DFT results

interphase-boundary diffusion of Ag along the coincidence-matched Cu(111)/Ti(0001) interface, near-coincidence match 4:3, rotated through 30°, Ti layer strained in plane by -0.6% and -0.6%
functional: r²SCAN
remark: this method missed its lab check; an idealized interface; may depend on the cell's width
migration barrier of the Ag interstitial or interstitialcy (along [-101]): 0.99 eV
migration barrier of the Ag interstitial or interstitialcy (along [1-21]): 0.99 eV